Computed values

Calculations on gaseous Zr(NHtBu)(OMe)3 (name: (tert-butylamido)trimethoxozirconium) with ωB97M-V//ωB97X-D3(BJ) yield a change in the cation's energy on relaxing from the neutral's geometry of -0.66 eV. With ωB97M-V//ωB97X-D3(BJ), we obtain for gaseous Hf(NHMe)(NMe2)3 (name: tris(dimethylamido)(methylamido)hafnium) a change in the cation's energy on relaxing from the neutral's geometry of -0.61 eV. Calculations on gaseous SbCl2(NEtMe) (name: dichloro(ethylmethylamido)antimony) with ωB97M-V//ωB97X-D3(BJ) (remark: the ion is at best metastable) yield a change in the cation's energy on relaxing from the neutral's geometry of -0.61 eV. With ωB97M-V//ωB97X-D3(BJ), we obtain for gaseous TeMePh (name: methyl(phenyl)tellurium) a change in the cation's energy on relaxing from the neutral's geometry of -0.04 eV. Calculations on gaseous PdF(acac) (name: (acetylacetonato)fluoropalladium) with ωB97M-V//ωB97X-D3(BJ) yield a change in the cation's energy on relaxing from the neutral's geometry of -0.33 eV and a change in the anion's energy on relaxing from the neutral's geometry of -0.66 eV. Calculations on gaseous CrO2(OH)(OiPr) (name: hydroxo(isopropoxo)dioxochromium) with ωB97M-V//ωB97X-D3(BJ) (remark: the ion is at best metastable) yield a change in the cation's energy on relaxing from the neutral's geometry of -0.73 eV. Calculations on gaseous Hf(OMe)3(OSiMe3) (name: trimethoxo(trimethylsiloxo)hafnium) with ωB97M-V//ωB97X-D3(BJ) yield a change in the cation's energy on relaxing from the neutral's geometry of -0.86 eV.